First-principles data

formula & symmetry & system & theory & remark & isotropic component of the ¹⁷⁷Hf hyperfine tensor [MHz] & dipolar ¹⁷⁷Hf hyperfine coupling constant T (A∥ = a_iso + 2T) [MHz] \\
\hline
polar orthorhombic hafnium oxide & No. 29 & Ti_Hf-Zr_Hf pair, charge -1, spin 1/2, about C1 symmetry, nucleus: Hf with 7 O at 2.05 to 2.26 Å, 3.54 Å from the atom with the most spin & PBEsol on HSE06 geometries & hardly checked against measurements for such a metal; the electron may be partly the host's own; the isotropic part lacks core polarization & 5.70 & 0.20 \\